Calculated properties

GaAlAsP (I212121) by LDA (remark: doubtful: it includes the strain energy of another functional's geometry) => energy of mixing from GaAlAs2 and GaAlP2 in the P-4m2 structure 2.880 meV/atom